Compound	Space group	Method	Theoretical lowest direct bandgap [eV]
BiTeF	P63mc	r2SCAN+D3(BJ)-ATM	1.723